{"compound": "tetragonal TaAs(001) grown on orthorhombic Hf3AlN(010)", "method": "r²SCAN+rVV10", "remark": "the work of separation and contact potential missed their lab checks", "interface separation energy [J/m²]": 3.28, "work function difference (film minus the substrate) [eV]": 0.04}
{"compound": "orthorhombic Si2N2O(100) grown on orthorhombic TaVO5(100)", "method": "r²SCAN+rVV10", "interface separation energy [J/m²]": 1.75, "interface dipole potential step ΔV [eV]": -1.10}
{"compound": "hexagonal MoN(10-10) grown on rhombohedral NaLuS2(10-14)", "method": "r²SCAN+rVV10", "remark": "this method failed a lab check: work of separation", "interface separation energy [J/m²]": 0.73}
{"compound": "Sb(0001)/LiGaO2(100) (β-NaFeO2 type) stack", "method": "r²SCAN+rVV10", "remark": "this method failed a lab check: a work of adhesion's change between two substrates", "work of interfacial separation per unit area [J/m²]": 0.28, "adhesion work (no more than twice the surface energy of the metal) [J/m²]": 0.28, "equilibrium contact angle [degrees]": 93}
{"compound": "zircon-type GdVO4(110) grown on SiO2(001) [I-42d]", "method": "r²SCAN+rVV10", "interface separation energy [J/m²]": 1.12, "interface dipole potential step ΔV [eV]": -1.33}
{"compound": "hexagonal CuS(0001) grown on orthorhombic NiSi(011)", "method": "r²SCAN+rVV10", "interface separation energy [J/m²]": 1.62, "minimum distance across the interface d_min [angstrom]": 2.20, "work function difference (film minus the substrate) [eV]": 0.92}
{"compound": "Rh(001)/SiO2(111) (α-cristobalite structure) stack", "method": "r²SCAN+rVV10", "remark": "this method failed a lab check: a work of adhesion's change between two substrates", "work of interfacial separation per unit area [J/m²]": 0.35, "adhesion work (no more than twice the surface energy of the metal) [J/m²]": 0.35, "equilibrium contact angle [degrees]": 152}
{"compound": "TiSi2-type RuAl2(001) grown on cubic SiC2N4(111)", "method": "r²SCAN+rVV10", "interface separation energy [J/m²]": 0.87}